formula, system, method, remark, energy difference ΔE relative to the bulk tetragonal rutile (P42/mnm) phase [meV per cation], parent-crystal energy referenced to the bulk P42/mnm rutile phase [meV per cation]
"freestanding (001)-oriented film of TiO2 in the α-PbO2 structure (Pbcn, 4 cation layers thick)", "indexed with a = 4.5 Å, b = 5.5 Å, c = 4.9 Å, no adsorbates", PBEsol on r²SCAN+rVV10 geometries, not checked against measurements; these methods wrongly put other TiO2 phases below rutile, 430.2, -23.0